DFT results

Calculations on a neutral S monovacancy (VS) (next to 3 W) in ordered W0.5Mo0.5STe in P3m1 (24-atom supercell, referenced to the pure elements) with r2SCAN+rVV10 (remark: doubtful: it includes the strain energy of another functional's geometry) yield a formation energy of 3.8 eV.

Calculations on a neutral Ag monovacancy (VAg) in silver bifluoride in R-3m (52-atom supercell, referenced to the pure elements) with SevenNet-0 (machine-learned potential) yield a formation energy of 0.2 eV.

With DFT (r2SCAN), we obtain for a neutral Si vacancy (next to 5 Ge and 5 W) in WGeSi in Cm (36-atom cell, from the pure elements) a formation energy of 1.8 eV.

Calculations on a neutral Si vacancy in SiO2 in Ima2 (48-atom cell, O-rich) with DFT (PBE) (remark: doubtful: it includes the strain energy of another functional's geometry) yield a formation energy of 7.2 eV.

With DFT (LDA), we obtain for a neutral Au-on-Sc antisite (AuSc) in AuGeSc in P63mc (36-atom supercell, referenced to the pure elements) (remark: doubtful: it includes the strain energy of another functional's geometry) a formation energy of 3.1 eV.

Calculations on a neutral Sb monovacancy (VSb) (site 2 of 2) in ordered AlP0.25As0.25Sb0.5 in P1 (32-atom supercell, referenced to the pure elements) with PET-OMat-S (machine-learned potential) yield a formation energy of 2.2 eV.

Calculations on a neutral Co monovacancy (VCo) (site 1 of 2) in CoGe4Ni2Ru in Pm (32-atom supercell, referenced to the pure elements) with DFT (PBEsol) yield a formation energy of 0.9 eV.

Calculations on a neutral S vacancy (next to 6 W) in ZrWCS in P-6m2 (32-atom cell, from the pure elements) with DFT (PBE) (remark: doubtful: it includes the strain energy of another functional's geometry) yield a formation energy of 1.0 eV.

Calculations on neutral H at an interstitial site (H_{i}) in ordered W0.5Mo0.5 in Cmmm (Mo-rich limit, 32-atom supercell) with SevenNet-0 (machine-learned potential) yield a formation energy of 0.1 eV.

With r2SCAN+D3(BJ), we obtain for a neutral Sb monovacancy (VSb) (site 2 of 3) in BiSb3SeTe5 in Cm (30-atom supercell, referenced to the pure elements) (remark: doubtful: it includes the strain energy of another functional's geometry) a formation energy of 1.9 eV.

With DFT (PBEsol), we obtain for neutral H at an interstitial site (H_{i}) in epsilon-dititanium nitride in P42/mnm (Ti-rich limit, 24-atom supercell) a formation energy of -0.6 eV.

With DFT (PBEsol), we obtain for a neutral W-on-Co antisite in NbWCo4 in F-43m (24-atom cell, from the pure elements) a formation energy of 0.7 eV.

Calculations on a neutral Zr interstitial (Zr_{i}) in ordered Hf0.5Zr0.5O2 in P-4m2 (referenced to the elemental phases, 24 atoms per supercell, biaxial ε_∥ = -0.75% in (001)) with DFT (LDA) (remark: doubtful) yield a formation energy of 2.9 eV.

With DFT (LDA), we obtain for a neutral Sb monovacancy (VSb) in Li2O6SbTa in R3 (40-atom supercell, referenced to the pure elements) (remark: doubtful) a formation energy of 14.3 eV.

With DFT (r2SCAN), we obtain for a neutral Sn monovacancy (VSn) (site 2 of 2) in LiO6SbSn2 in R3 (30-atom supercell, referenced to the pure elements) (remark: doubtful: it includes the strain energy of another functional's geometry) a formation energy of 2.5 eV.

Calculations on a neutral S monovacancy (VS) in demicheleite-(Br) (bismuth sulfobromide) (24-atom supercell, referenced to the pure elements) with r2SCAN+D3(BJ) yield a formation energy of 1.8 eV.

With r2SCAN+D4, we obtain for a neutral Li monovacancy (VLi) in AsLiN4NaP in I-4 (32-atom supercell, referenced to the pure elements) a formation energy of 4.4 eV.

With DFT (PBE), we obtain for a neutral O monovacancy (VO) (next to 2 Al) in AlCaLaO4 in I4mm (35-atom supercell, referenced to the pure elements) a formation energy of 6.1 eV.

Calculations on a neutral Zn vacancy in zinc-blende ZnS in F-43m (32-atom cell, Zn-rich) with PET-OMat-S (machine-learned potential) yield a formation energy of 4.2 eV.

With DFT (PBE), we obtain for a neutral Nb monovacancy (VNb) (site 1 of 4) in HfN6Nb4Ta in Amm2 (24-atom supercell, referenced to the pure elements) (remark: doubtful: it includes the strain energy of another functional's geometry) a formation energy of 2.5 eV.

With PET-OMat-S (machine-learned potential), we obtain for a neutral Sc monovacancy (VSc) in In2N3Sc in Cmc21 (24-atom supercell, referenced to the pure elements) a formation energy of 9.6 eV.

Calculations on a neutral Si monovacancy (VSi) in C2SiW in P63mc (32-atom supercell, referenced to the pure elements) with DFT (PBEsol) yield a formation energy of 4.2 eV.

With DFT (r2SCAN), we obtain for a neutral P-on-Ga antisite (PGa) in gallium phosphide in R-3m (+0.75% biaxial (0001) strain, 28-atom supercell, P-rich conditions) (remark: doubtful: it includes the strain energy of another functional's geometry) a formation energy of 1.7 eV.

With DFT (LDA), we obtain for a neutral La monovacancy (VLa) (8-fold site) in ordered LaCl1.5I1.5 in Amm2 (24-atom supercell, referenced to the pure elements) a formation energy of 8.2 eV.

Calculations on a neutral Cu-on-Al antisite (CuAl) in Al8CoCuRu2 in P4/mmm (24-atom supercell, referenced to the pure elements) with DFT (LDA) (remark: doubtful: it includes the strain energy of another functional's geometry) yield a formation energy of 0.8 eV.

With DFT (r2SCAN), we obtain for a neutral O monovacancy (VO) in cesium iodate in R3m (35-atom supercell, referenced to the pure elements) a formation energy of 1.8 eV.

With DFT (PBEsol), we obtain for a neutral Bi-on-Sb antisite in a sheet of BiSbTe3 (20-atom cell, from the pure elements) a formation energy of -0.2 eV.

Calculations on a neutral Br-on-I antisite (BrI) in ordered LaI1.5Br1.5 in P3 (24-atom supercell, referenced to the pure elements) with SevenNet-0 (machine-learned potential) yield a formation energy of -0.6 eV.

With DFT (PBE), we obtain for a neutral Zn vacancy in ZnIn2Se4 in I-4 (under -1% of biaxial strain in the (001) plane, 35-atom cell, from the pure elements) (remark: doubtful: it includes the strain energy of another functional's geometry) a formation energy of 3.0 eV.

Calculations on a neutral Ge-on-Si antisite (GeSi) (site 1 of 3) in ordered Ge0.75Si0.25 in P3m1 (Ge-rich limit, 36-atom supercell) with DFT (PBEsol) (remark: doubtful: it includes the strain energy of another functional's geometry) yield a formation energy of 0.1 eV.

Calculations on a neutral Hf-on-Ta antisite (HfTa) in C2HfTa in P4/mmm (32-atom supercell, referenced to the pure elements) with AM05 (remark: doubtful: it includes the strain energy of another functional's geometry) yield a formation energy of -0.8 eV.

With DFT (LDA), we obtain for a neutral O vacancy (next to 1 Nb and 2 Ti) in TiNbO4 in P-421m (24-atom cell, from the pure elements) a formation energy of 6.6 eV.